Calculated properties

compound, symmetry, case, theory, remark, result
CoFeIP, -, two-dimensional (2D) nanosheet, optB88-vdW, doubtful, DOS within ~0.2 eV of EF 0.776 states/eV per atom
SSc2Si, "R-3m, no. 166", -, DFT (PBEsol), -, DOS within ~0.2 eV of EF 0.363 states/eV per atom; avg. Fermi velocity vF 3.951 10⁵ m/s